Calculated properties

## bare Si0.5Ge0.5(100) in the p(2×2) buckled-dimer reconstruction, surface Si atom (bonded to Si and Ge, and to 2 O of the adsorbate; 0.8 Å below the adsorbate-free surface's top heavy atom) beside reacted O2 (split into O (on Si) and O (on Ge and Si)), surface coverage 0.82 nm⁻²
HSE06 ΔSCF on r2SCAN+rVV10 geometries results
remark: one random arrangement of the alloy; other products may be lower
Si 2p3/2 core-level binding energy (CLBE, from the surface's pre-adsorption vacuum level, aligned to one measured peak): 105.61 eV
Si 2p3/2 chemical shift referenced to the substrate's own Si 2p3/2 line: 1.39 eV

## amorphous In-Ga-Zn oxide (In:Ga:Zn = 4:1:1), O atom (bonded to 5 In at 2.19 to 2.46 Å), defect-free, quenched sample 6
r²SCAN results
remark: such values missed their lab check; a learned potential made the glass
¹⁷O quadrupole coupling constant (C_Q): 1.23 MHz
electric-field-gradient (EFG) asymmetry η: 0.17

## a-InGaZnO (In:Ga:Zn = 3:1:1), O atom (of those within 4 Å) whose 1s level changes most at an O vacancy holding one H (charge +1)
r²SCAN results
remark: such values missed their lab check; a learned potential made the glass; some sites include a lasting rearrangement of the glass
average absolute ¹⁷O quadrupole coupling constant C_Q for the 4 sites where O is bonded to 3 In and 1 Ga: 2.13 MHz

## gas-phase dissociation SbH2(OtBu) → SbH(OtBu) + H
CCSD(T)//ωB97X-D3(BJ) results
remark: not checked against measurements
0 K bond dissociation energy: 2.71 eV